Simulation summary

NTi [Fm-3m], Ar at an interstitial site, most stable site, Ar takes a site of N and pushes that atom out, Ar next to 6 N and 6 Ti, host N displaced off the lattice sites / r2SCAN / d_min(Ar-N): 2.31 Å / d_min(Ar-Ti): 2.33 Å / off-centre distance of argon from the closest ideal nitrogen site (vacated): 0.22 Å